## a-In-Zn-O (cation ratio In:Zn = 2:1), In atom (bonded to 6 O at 2.14 to 2.26 Å), no defects, quench #6
LAK on r²SCAN geometries results
remark: such values missed their lab check, which had only other elements; a learned potential made the glass; the sign means little, as η is near 1
quadrupole coupling constant C_Q of ¹¹⁵In: 172 MHz

## a-In-Zn-O (cation ratio In:Zn = 1:1), In atom (bonded to 5 O; 2.59 Å from the defect) at interstitial H (charge -1; as a hydroxyl; nearest metals Zn at 2.5 Å, Zn at 2.5 Å, In at 2.6 Å, In at 2.9 Å and In at 3.1 Å)
LAK on r²SCAN geometries results
remark: such values missed their lab check, which had only other elements; a learned potential made the glass; it may ionize in a larger cell; metals trap two of the electrons, and in HSE06 such forms are almost never as stable as charge +1; includes a lasting rearrangement of the glass
quadrupole coupling constant C_Q of ¹¹⁵In: -216 MHz

## a-In-Zn-O (cation ratio In:Zn = 5:1), In atom (bonded to 5 O and 1 H; to 6 O without the defect; 2.13 Å from the defect) at an O vacancy holding one H (charge +1; as H on metal; the missing O was bonded to 2 In and 2 Zn; nearest metals Zn at 1.9 Å, In at 2.2 Å, In at 2.3 Å, Zn at 2.7 Å and In at 3.8 Å)
LAK on r²SCAN geometries results
remark: such values missed their lab check, which had only other elements; a learned potential made the glass; the sign means little, as η is near 1
quadrupole coupling constant C_Q of ¹¹⁵In: -220 MHz

## amorphous In2O3, In atom (bonded to 6 O at 2.15 to 2.38 Å) (the higher in coupling of 2 such), defect-free, quenched sample 5
LAK on r²SCAN geometries results
remark: such values missed their lab check, which had only other elements; a learned potential made the glass
quadrupole coupling constant C_Q of ¹¹⁵In: 161 MHz

## amorphous In-Ga oxide (In:Ga = 2:1), In atom (bonded to 6 O; to 7 O without the defect; 2.38 Å from the defect) at an O vacancy (charge 0; the missing O was bonded to 2 In and 2 Ga; nearest metals Ga at 1.6 Å, In at 2.1 Å, Ga at 2.2 Å, In at 2.4 Å and Ga at 3.4 Å)
HSE06 on r²SCAN geometries results
remark: such values missed their lab check, which had only other elements; a learned potential made the glass; the structure isn't a minimum in HSE06
quadrupole coupling constant C_Q of ¹¹⁵In: -292 MHz

## a-In-Ga-O (cation ratio In:Ga = 3:1), In atom (bonded to 6 O; to 7 O without the defect; 2.64 Å from the defect) at interstitial H (charge -1; as a hydroxyl; nearest metals In at 2.5 Å, In at 2.6 Å, In at 2.8 Å, In at 3.0 Å and In at 3.3 Å)
r²SCAN results
remark: such values missed their lab check, which had only other elements; a learned potential made the glass; it may ionize in a larger cell; metals trap two of the electrons, and in HSE06 such forms are almost never as stable as charge +1
quadrupole coupling constant C_Q of ¹¹⁵In: 82 MHz
quadrupole asymmetry parameter η: 0.46

## amorphous multicomponent oxide with In, Ga and Zn cations in a mole ratio of 3:2:1, In atom (bonded to 6 O; 3.78 Å from the defect) at an O vacancy holding one H (charge -1; as H on metal; the missing O was bonded to 2 In, 1 Ga and 1 Zn; nearest metals Ga at 1.6 Å, In at 2.1 Å, In at 2.2 Å, Zn at 2.9 Å and Zn at 3.0 Å)
LAK on r²SCAN geometries results
remark: such values missed their lab check, which had only other elements; a learned potential made the glass; it may ionize in a larger cell; metals trap two of the electrons, and in HSE06 such forms are almost never as stable as charge +1; the sign means little, as η is near 1
quadrupole coupling constant C_Q of ¹¹⁵In: 199 MHz

## amorphous In-Zn oxide (In:Zn = 1:2), In atom (bonded to 5 O; 2.64 Å from the defect) at interstitial H (charge +1; as a hydroxyl; nearest metals Zn at 2.4 Å, Zn at 2.4 Å, Zn at 2.5 Å, Zn at 2.6 Å and In at 2.6 Å)
HSE06 on r²SCAN geometries results
remark: such values missed their lab check, which had only other elements; a learned potential made the glass
quadrupole coupling constant C_Q of ¹¹⁵In: 400 MHz

## amorphous multicomponent oxide with In, Ga and Zn cations in a mole ratio of 4:1:1, In atom (bonded to 6 O; 3.90 Å from the defect) at an O vacancy holding one H (charge -1; as H on metal; the missing O was bonded to 1 In and 2 Ga; nearest metals Ga at 1.6 Å, In at 1.7 Å, Ga at 2.1 Å, In at 3.5 Å and In at 3.6 Å)
r²SCAN results
remark: such values missed their lab check, which had only other elements; a learned potential made the glass; it may ionize in a larger cell; metals trap two of the electrons, and in HSE06 such forms are almost never as stable as charge +1
quadrupole coupling constant C_Q of ¹¹⁵In: -214 MHz
quadrupole asymmetry parameter η: 0.74

## amorphous In-Ga-Zn oxide (In:Ga:Zn = 1:1:4), In atom (bonded to 5 O; to 6 O without the defect; 2.45 Å from the defect) at an O vacancy holding one H (charge -1; as H on metal; the missing O was bonded to 1 In and 3 Zn; nearest metals Zn at 1.7 Å, Zn at 1.9 Å, Zn at 2.0 Å, In at 2.4 Å and Zn at 3.6 Å)
r²SCAN results
remark: such values missed their lab check, which had only other elements; a learned potential made the glass; it may ionize in a larger cell; metals trap two of the electrons, and in HSE06 such forms are almost never as stable as charge +1; includes a lasting rearrangement of the glass
quadrupole coupling constant C_Q of ¹¹⁵In: -234 MHz
quadrupole asymmetry parameter η: 0.82